{"compound": "SnSiO₄", "space_group": "Cmmm", "method": "DFT (LDA)", "mean atomic volume [A^3/atom]": 10}